Calculated properties

According to HSE06 hybrid DFT, MnAgO3 [P-1] has a largest unsigned sphere-projected magnetic moment among manganese sites of 2.60 μ_B, a largest unsigned sphere-projected magnetic moment among silver sites of 0.46 μ_B and a largest unsigned sphere-projected magnetic moment among oxygen sites of 0.22 μ_B.
According to r2SCAN meta-GGA, SrNa2P4O12 [P4/nbm] has a shear modulus of 39.0 GPa, an E of 96.9 GPa, a Poisson's ratio of 0.24, a theoretical density of 3.08 g/cm³, a bulk modulus under hydrostatic loading of 61.6 GPa and a universal anisotropy index A^U of 0.14.
According to r2SCAN+rVV10, MnY4Se7 [Cm] has a calculated direct band gap of 1.19 eV.
According to r2SCAN+rVV10, K3Sc2USe6 [C2/m] has an EFG tensor eigenvalue V_zz for Sc of 0.118 ×10²¹ V/m², an electric field gradient asymmetry η at the scandium nucleus of 0.41, an absolute value of eQV_zz/h at the scandium nucleus of 0.628 MHz and a highest NQR transition frequency for Sc of 0.132 MHz.